Computed values

formula, symmetry, system, functional, remark, result
GaAl2B3N3P3, P31m, "(10-10) surface plane, 9.6 Å slab", PBE0@PBE, -, ionisation energy 5.90 eV
TiNbBa2O6, P4/mmm, -, PBE, -, DOS near EF (about ±0.4 eV) 0.202 states/eV per atom
Ge5Si9, R3m, -, PBEsol, -, computed max. energy gap near EF 0.307 eV; computed E_gap (HOMO-LUMO) 0.307 eV
ordered Sc0.6Al0.2Ga0.2N, Cmcm, -, r²SCANh, -, computed bandgap 1.40 eV
BaTiO3, Amm2, "H substituting for O (next to 2 Ti), 5.56% H", PBEsol, -, lattice parameter a 4.000 angstrom; cell length b 5.619 angstrom; unit cell dimension c 5.620 angstrom; ⟨d⟩ from the doped site to its 2 NNs 2.102 angstrom; per-atom volume change ΔV/V0 -1.234 %
BiSbSeTe2, -, "P replacing Te (site 2 of 4) in a sheet, substitution level 1/8", PBE+D3(BJ), -, maximum local spin moment 0.178 Bohr magnetons
niobium disilicide, P3_112, "vanadium replacing Nb, substitution level 1/9", PBE, -, substitution energy 0.45 eV
B2NP, -, "(11-20) film, about 7 Å thick (on the ordered crystal's own axes)", r²SCAN+D4, -, electron affinity 4.71 eV
HfSeTe, P3m1, "2D sheet, number of layers: 1", MACE-MPA-0 (machine-learned potential), doubtful: it includes the strain energy of another functional's geometry, formation energy per atom -1.10 eV/atom
SrPbMgMoO6, I-4, -, PBE, doubtful: the cell and its end members may not have kept one structure, "energy of mixing ΔE_mix (reference states: Sr2MgMoO6 and Pb2MgMoO6, both in space group I4/m) -1.569 meV per atom"
Bi2Mg2Ca, P-3m1, "(0001) surface plane, 22.8 Å slab", PBEsol, -, electron affinity 3.10 eV
Na12Au2CuAgO8, Amm2, -, PBE, doubtful, hole effective mass (harmonic mean over directions) 9.033 m_0
HfNiO3, R-3, -, PBEsol+U, -, hole effective mass (harmonic mean over directions) 1.519 m_0; maximum local spin moment 1.801 Bohr magnetons
corundum V2O3, R-3c, "neutral V vacancy, 40-atom cell", HSE06, -, net spin magnetisation per cell 27 Bohr magnetons; maximum local spin moment 1.516 Bohr magnetons
LaCuOTe, P4/nmm, "(100) surface, 6.2 Å film", PBEsol, -, ionisation energy 3.08 eV
Cu3BeO4, P3m1, "N replacing O (site 1 of 4), 6.25% N substitution", PBE, -, DOS near EF (about ±0.4 eV) 0.825 states/eV per atom; net spin magnetisation per cell 0.038 Bohr magnetons; maximum local spin moment 0.005 Bohr magnetons
ordered W0.5Mo0.5Si2, C2/m, "(100) surface plane, 7.8 Å slab", PBE, -, DOS near EF (about ±0.2 eV) 0.563 states/eV per atom
AlGaAs2, Cm, "(010) surface, 7.9 Å film", HSE06@PBE, -, computed lowest direct band-gap energy E_dir 2.339 eV
K2PbPCl, Cmmm, -, PBE, "doubtful: the k-mesh, or the interpolation on it, may be too coarse", unit cell dimension c 5.235 angstrom; ρ_calc 3.375 g/cm3; mean nearest-neighbour distance 2.920 angstrom
ordered TaAs0.5P0.5, Imm2, -, LDA, -, lattice parameter a 3.328 angstrom; cell length b 3.366 angstrom; unit cell dimension c 11.37 angstrom; ρ_calc 12.20 g/cm3; mean nearest-neighbour distance 2.520 angstrom; shortest interatomic distance 2.493 angstrom
ScGeBiTe4, -, "neutral Ge on the Te site (next to 3 Bi and 3 Ge) in a sheet, 28-site supercell, all Δμ = 0 relative to the elemental phases", LDA, doubtful: it includes the strain energy of another functional's geometry, energy of formation 1.97 eV
MoSeTe, R3m, -, PBE+D3(BJ), -, lowest zone-centre optic mode frequency (negative when imaginary) 139.0 cm-1
SnMgO2, Pm, -, vdW-DF2, -, computed max. energy gap near EF 1.663 eV; computed E_gap (HOMO-LUMO) 1.663 eV
Hf2ZrTiO8, I-4, "neutral Ti interstitial, 24-atom cell, from the pure elements", MACE-MPA-0 (machine-learned potential), -, energy of formation 1.78 eV
MoHfN2, P-6m2, "neutral N vacancy (next to 2 Hf and 3 Mo), simulation box of 32 atoms", PBEsol, -, average outward displacement of the defect's nearest neighbors 0.069 angstrom; max. displacement of host atoms 0.114 angstrom
CdSr, -, "thin film exposing the (110) face, thickness ≈ 11 Å", optB88-vdW, -, WF 3.10 eV
SnGe, Fmmm, "(100) surface, 5.5 Å film", PBE, doubtful, DOS near EF (about ±0.2 eV) 0.461 states/eV per atom
CuInAl, F-43m, -, PET-OMAD-S (machine-learned potential), -, formation energy per atom -0.04 eV/atom
Nb2VTiO8, C222, -, PBE, -, volume 12.5 Å³ per atom
InCu2ScO4, P-3m1, "neutral Cu vacancy, simulation box of 32 atoms", HSEsol, doubtful, net spin magnetisation per cell 1 Bohr magnetons; maximum local spin moment 0.176 Bohr magnetons
nickel germanide, -, "thin film exposing the (100) face, thickness ≈ 8 Å", PBE, -, DOS near EF (about ±0.2 eV) 0.554 states/eV per atom
MnFe2Ni3, P2/m, "(001) surface, 18.2 Å film", PBEsol, -, WF 5.01 eV